## the reaction Ir(MeCp)* → Ir(cyclo[C(CH2)CHCHCHCH])* + H* on Ir(211)
harmonic transition-state theory on optB88-vdW//rev-vdW-DF2 results
remark: the same calculation in rev-vdW-DF2 missed its lab check on barriers
log10 of the forward rate constant in s⁻¹ (200 °C): 6.1
log10 of the forward rate constant in s⁻¹ (300 °C): 7.2
log10 of the forward rate constant in s⁻¹ (400 °C): 7.9
log10 of the backward rate constant in s⁻¹ (300 °C, per site at unit coverages): 0.4

## Ti(N(CH3)2)CpN adsorbed on N/Ti-terminated TiN(100)
r2SCAN+rVV10//rev-vdW-DF2 results
remark: the same calculation in rev-vdW-DF2 missed its lab check
formation energy (against Ti(s), CH4(g), NH3(g) and H2(g)): 4.75 eV

## the aqueous cleavage of the Si-O bond of Si(OH)3-OSn(OH)3 (a cluster model of a silicate of Sn) by H3PO4, 3 further explicit waters, etchant at 1 mol/L, associative path
r2SCAN-D4/SMD//B3LYP-D4 results
remark: this method missed its lab check; includes the metal's uptake of water; the metal may hold too few waters; forms with a further bridge, which can be much lower, were left out
Gibbs energy of the fourth intermediate relative to the separated reactants (adduct, 25 °C): 1.1 kJ/mol
Gibbs energy of the product complex relative to the separated reactants (25 °C): -50.2 kJ/mol

## SiCl3N(C(CH3)(NCH(CH3)2))(CH(CH3)2) adsorbed on the Si termination of NiSi2(111)
rev-vdW-DF2 results
remark: this method missed its lab check; a lower, chelated state may have been missed
adsorption energy (negative if bound): -0.35 eV
formation energy (against CH4(g), NH3(g), SiH4(g), HCl(g) and H2(g)): 3.37 eV

## the reaction HMe-amd* → Me-amd* + H* on Al/Rh-terminated RhAl(110), HMe-amd: N,N'-dimethylacetamidine, Me-amd: N,N'-dimethylacetamidinate
harmonic transition-state theory on r2SCAN+rVV10//rev-vdW-DF2 results
remark: the same calculation in rev-vdW-DF2 missed its lab check on barriers
log10 of the forward rate constant in s⁻¹ (200 °C): 11.1
log10 of the forward rate constant in s⁻¹ (300 °C): 11.7
log10 of the forward rate constant in s⁻¹ (400 °C): 12.1
log10 of the backward rate constant in s⁻¹ (300 °C, per site at unit coverages): 3.9
log10 of the reaction probability per collision from the gas (300 °C): 0.0

## HfO2 (space group Pca2_1, #29), point defect Ta_Hf, net spin 0 μB at charge +1 and 1 μB at charge 0
r²SCAN results
mass-weighted displacement ΔQ between the charge states (+1/0): 1.52 amu^½ Å
largest displacement of an atom between the charge states (+1/0): 0.12 Å

## bare C54-TiSi2(001), C atom (bonded to 2 H and 2 C) of intact adsorbed EtCOOH, coverage 0.64 per nm²
RPBE ΔSCF on r2SCAN+rVV10 geometries results
remark: its lab check passed, but had no case like this; the thin slab distorts; the surface is metastable, as it has a lower form; a bond of the surface opens
core-level C 1s binding energy (from the Fermi level, calibrated to one measured line): 285.68 eV

## zincblende ZnSe (space group F-43m, #216), point defect S_Se, in the growth that favours it most, with chemical potentials relative to the elements of -0.26 eV for S and 0 eV for Se
r2SCAN with HSE06 band edges results
remark: not checked against measurements
formation energy with Fermi level at valence band top (charge 0): 0.07 eV
formation energy with Fermi level in mid gap: 0.07 eV

## O vacancy with 2 added H atoms near the amorphous HfO2/amorphous InGa3Zn2O8 interface, 2.5 Å into the amorphous InGa3Zn2O8 from interface 1
HISS results
remark: one site in one model; includes a wider rearrangement of the stack; a lower structure may be missing; the passivant doesn't stay bonded at the defect; not checked against measurements
passivation reaction energy (negative if exothermic) exchanging atoms with H2 molecules (Fermi level at mid-gap of amorphous InGa3Zn2O8): -4.33 eV

## α-quartz SiO2 (space group P3_221, #154), point defect Se_O, charge -1, spin 1/2, about C1 symmetry, nucleus: O with 2 Si at 1.58 to 1.67 Å, 1.67 Å from the atom with the most spin
HSE06 results
remark: this charge is never the stable one
net p spin on the atom (in its PAW sphere): 0.005 electrons

## elementary step Zn(C2H5)Cl* + * → ZnCl* + C2H5* on Co(0001)
RPBE//rev-vdW-DF2 results
remark: only an estimate, as no saddle converged; a reactant or product has no intact minimum
energy of the transition state relative to the gas-phase reactant: 0.32 eV

## substitutional Sn on an In site with added H near the amorphous HfO2/amorphous In3GaZn2O8 interface, 1.5 Å into the amorphous In3GaZn2O8 from interface 1
r²SCAN results
remark: one site in one model; shallow levels aren't counted
stable charge across the gap of amorphous In3GaZn2O8: 2 e

## bare, unpassivated (10-10) AlN, Al atom (in AlCl2; bonded to 2 Cl, and to 2 N and Al of the surface) of reacted AlCl3 (split into AlCl2 (on Al and N) and Cl (on Al)), coverage 1.08 per nm²
HSE06 ΔSCF on r2SCAN+rVV10 geometries results
remark: its lab check passed, but had no case like this; its calibration, in a metal, may not carry over; other products may be lower
core-level Al 2p3/2 binding energy (from the vacuum level of the adsorbate-free surface, calibrated to one measured line): 79.80 eV

## gas-phase reaction SeF2 + NH3 → SeF(NH2) + HF
transition-state theory on r2SCAN-D4//PBE0-D3(BJ) results
remark: not checked against measurements; the barrier from the reactants' complex may be much higher
log10 of the rate per molecule in s⁻¹ under 100 Pa of the co-reactant (200 °C): -5.7
log10 of the rate per molecule in s⁻¹ under 100 Pa of the co-reactant (300 °C): -4.3
log10 of the rate per molecule in s⁻¹ under 100 Pa of the co-reactant (400 °C): -3.3

## the reaction CCHCHCHC* → CCHCHCC* + H* on Rh(211)
r2SCAN+rVV10//rev-vdW-DF2 results
remark: the same calculation in rev-vdW-DF2 missed its lab check; the slab's lower magnetic state isn't used
activation barrier from the adsorbed reactant: 0.99 eV

## amorphous InGaZnO_x (In/Ga/Zn molar ratio 1/3/2), O atom (bonded to 2 Ga and 1 Zn at 1.83 to 1.96 Å) (the lower in coupling of 2 such), defect-free, quenched sample 7
r²SCAN results
remark: such values missed their lab check; a learned potential made the glass
quadrupole coupling C_Q of ¹⁷O: 4.50 MHz
field-gradient asymmetry η: 0.27

## Mn impurity at the hcp Ru (11-23)[1-100] symmetric tilt GB, substituting for Ru, 3.63 solute atoms per nm²
r²SCAN results
shortest Mn-Ru distance: 2.63 Å
Bader charge of the Mn solute: 0.77 e
expansion normal to the boundary, relative to the clean one: 0.00 Å
magnetic moment of the Mn solute: 3.65 μB

## amorphous In-Zn oxide (In:Zn = 1:3), O atom (bonded to 1 In and 3 Zn; 3.90 Å from the defect) at interstitial H (charge -1; as a hydroxyl; nearest metals In at 2.3 Å, Zn at 2.4 Å, Zn at 2.6 Å, In at 2.7 Å and Zn at 2.7 Å)
HSE06 on r2SCAN geometries results
remark: such values missed their lab check; a learned potential made the glass; it may ionize in a larger cell; metals trap two of the electrons, and in HSE06 such forms are almost never as stable as charge +1
quadrupole coupling C_Q of ¹⁷O: -1.14 MHz

## isolated neutral H–Fe diatomic system, lowest electronic state found
scalar-relativistic r2SCAN results
energy of the next electron configuration found above the lowest (1.2 Å apart): 0.01 eV
energy of the next electron configuration found above the lowest (1.3 Å apart): 0.05 eV

## MgF2 (110) surface, top Mg atom (originally bonded to 5 F) carrying 1 CH3 (the surface has 1 F fewer), 1.58 nm² cell
r2SCAN+rVV10 results
remark: a state may be metastable
Bader charge of the Mg atom: 1.77 e
total Bader charge of the ligands: -0.80 e
outward displacement of the Mg atom: 0.04 Å
length of the Mg atom's shortest bond to the surface: 1.94 Å
number of the Mg atom's remaining bonds to the surface: 4

## the reaction PH3* → PH2* + H* on Al-terminated θ-CuAl2(001)
harmonic transition-state theory on RPBE//rev-vdW-DF2 results
log10 of the forward rate constant in s⁻¹ (200 °C): 6.9
log10 of the forward rate constant in s⁻¹ (300 °C): 7.9
log10 of the forward rate constant in s⁻¹ (400 °C): 8.5
log10 of the backward rate constant in s⁻¹ (300 °C, per site at unit coverages): 4.6
log10 of the reaction probability per collision from the gas (300 °C): -6.2

## atomic Cl adsorbed on Si-terminated IrSi(011) (axes b < a < c), 1.57 nm² cell
rev-vdW-DF2 results
remark: the surface itself rearranges; may be far too high, as forms that rebuild the surface were set aside
work function (12.7 per nm²): 5.80 eV
mean Bader charge per adsorbate (12.7 per nm²): -0.58 e
work function (13.3 per nm²): 5.83 eV
mean Bader charge per adsorbate (13.3 per nm²): -0.57 e

## bixbyite In2O3 (space group Ia-3), interstitial O, charge +1, C1 symmetry, local vibrational mode: the only one, mainly a stretch of O-O
RPBE at r2SCAN's lattice results
remark: its lab check passed, but had no case like this
harmonic wavenumber: 973 cm-1

## Cl-loss channel forming Ti(GeH3)Cl2⁻ in DEA to gaseous Ti(GeH3)Cl3
ωB97M-V//ωB97X-D3(BJ) results
remark: not checked against measurements
thermochemical threshold energy at 0 K: 1.65 eV

## InGaZnO4 in the amorphous phase, O atom (bonded to 1 Ga and 3 Zn; 2.65 Å from the defect) at an O vacancy holding one H (charge -1; as H on metal; the missing O was bonded to 2 In and 2 Zn; nearest metals Zn at 1.6 Å, Zn at 2.2 Å, In at 2.3 Å, In at 2.6 Å and Zn at 3.1 Å)
HSE06 on r2SCAN geometries results
remark: such values missed their lab check; a learned potential made the glass; it may ionize in a larger cell; metals trap two of the electrons, and in HSE06 such forms are almost never as stable as charge +1; includes a lasting rearrangement of the glass
quadrupole coupling C_Q of ¹⁷O: 2.66 MHz

## CoAl (space group Pm-3m), free-standing 0.55 nm diameter [100] nanowire, 6 atoms per repeat, as Al3Co3, 300 K, current along the wire
RPBE on rescaled PBEsol geometries results
remark: not checked against measurements; its moments gain little, and may vanish with more k-points
ballistic conductance (Fermi level shifted by -0.2 eV): 5.36 G₀
ballistic conductance (Fermi level shifted by -0.1 eV): 4.16 G₀
ballistic conductance (Fermi level shifted by +0.1 eV): 3.13 G₀
ballistic conductance (Fermi level shifted by +0.2 eV): 3.93 G₀

## AlNi (space group Pm-3m, #221), in tension along [211], other stresses relaxed
r²SCAN results
true tensile stress (at 1% tensile strain): 2.10 GPa
true tensile stress (at 2.5% tensile strain): 4.78 GPa
true tensile stress (at 5% tensile strain): 8.47 GPa
true tensile stress (at 7.5% tensile strain): 11.1 GPa
true tensile stress (at 10% tensile strain): 12.9 GPa
true tensile stress (at 12.5% tensile strain): 14.2 GPa

## Ga2O3 in the amorphous phase, Ga atom (bonded to 5 O at 1.81 to 2.11 Å), defect-free, quenched sample 1
r²SCAN results
remark: such values missed their lab check; a learned potential made the glass
quadrupole coupling C_Q of ⁷¹Ga: 21.7 MHz
field-gradient asymmetry η: 0.19

## dissociative electron ionisation of an isolated SiClBr molecule into SiBr⁺, atomic chlorine and 2 outgoing electrons
B2GP-PLYP-D3(BJ)//ωB97X-D3(BJ) results
remark: not checked against measurements
thermochemical threshold energy at 0 K: 11.56 eV

## Ni3Mg2Si Laves phase
HSE06 results
remark: not checked against measurements; this method has a lower state, which isn't used
ballistic conductance per area (across the (0001) plane): 0.687 ×10¹⁵ S/m²
ballistic conductance per area (across the (10-10) plane): 0.335 ×10¹⁵ S/m²
ballistic conductance per area (across the (11-20) plane): 0.333 ×10¹⁵ S/m²
ballistic conductance per area (across the (10-11) plane): 0.355 ×10¹⁵ S/m²
ballistic conductance per area (mean over all planes): 0.457 ×10¹⁵ S/m²

## 5-layer stack of BN in Ab Bc Cb Ac Ca stacking, sites lettered from the bottom, anions in capitals
rev-vdW-DF2 results
remark: not checked against measurements
spacing between the facing atomic planes of layers 1 and 2 (from the bottom): 3.273 Å
spacing between the facing atomic planes of layers 2 and 3 (from the bottom): 3.279 Å
spacing between the facing atomic planes of layers 3 and 4 (from the bottom): 3.260 Å
spacing between the facing atomic planes of layers 4 and 5 (from the bottom): 3.284 Å

## isolated neutral Rh–Bi diatomic system, lowest electronic state found, positive if the Bi end is positive
scalar-relativistic r2SCAN results
dipole moment (1.5 Å apart): 0.90 D
dipole moment (1.6 Å apart): 0.64 D
dipole moment (1.8 Å apart): 0.46 D
dipole moment (2 Å apart): 0.45 D
dipole moment (2.2 Å apart): 0.38 D
dipole moment (2.4 Å apart): -1.80 D